Calculated properties

Formula & System & Method & Remark & Quadrupole coupling C_Q of ⁷¹Ga [MHz] \\
\hline
amorphous InGaZnO4 cooled from the melt at 270 K/ps & Ga atom (bonded to 4 O; 2.98 Å from the defect) at interstitial H (charge +1; as a hydroxyl; nearest metals In at 2.5 Å, Zn at 2.5 Å, Zn at 2.7 Å, Zn at 2.7 Å and In at 2.7 Å) & LAK on r2SCAN geometries & such values missed their lab check; a learned potential made the glass & 20.2 \\